Calculated properties

tetragonal RuIr (110) surface [#123], film 9.5 angstroms in thickness
functional: PBE
vacuum work function: 5.2 eV

MgCd4Se2Te3 [I-4m2], (100) surface, 6.7 Å film
functional: r²SCAN
ionization potential: 5.4 eV